First-principles data

We ran r2SCAN+rVV10 with HSE06 band edges on Fm3̄m Tl₂PtCl₆ (110) covered by P4/mmm TiAl (101) (remark: this method failed a lab check: a barrier's change between two metals on one substrate) and found that its n-type barrier height is 0.256 eV and its p-type barrier height is 2.30 eV.
We ran r2SCAN+rVV10 with HSE06 band edges on P-6m2 LiPd(10-10) on C2/m MgMoO4(110) (remark: this method failed a lab check: a barrier's change between two metals on one substrate) and found that its n-type barrier height is 0.778 eV and its p-type barrier height is 4.34 eV.
When Zn on Ge(110) is calculated with r2SCAN with HSE06 band edges, the n-type barrier height is 0.579 eV and the p-type barrier height is 0.0740 eV.
We ran r2SCAN+rVV10 with HSE06 band edges on Os (0001) on a β-gallia-type Ga₂O₃ (100) substrate and found that its n-type barrier height is 0.329 eV.
We ran r2SCAN+rVV10 with HSE06 band edges on monolayer WS2 on AuAl2(111) (remark: this method failed a lab check: a barrier's change between two contacts, against spectra) and found that its n-type barrier height is 0.568 eV and its p-type barrier height is 1.50 eV.
When Tl (0001) on a CaSnO₃ (001) substrate is calculated with r2SCAN+rVV10 with HSE06 band edges, the n-type barrier height is 0.836 eV.
We ran r2SCAN+rVV10 with HSE06 band edges on Im-3m Ta(110) on Pnma LaGaO3(100) (remark: this method failed a lab check: a barrier's change between two metals on one substrate) and found that its n-type barrier height is 1.22 eV and its p-type barrier height is 4.28 eV.
We ran r2SCAN+rVV10 with HSE06 band edges on F4̄3m GaAs (110) covered by Cmcm ScGe (010) (remark: this method failed a lab check: a barrier's change between two metals on one substrate) and found that its n-type barrier height is 0.870 eV and its p-type barrier height is 0.436 eV.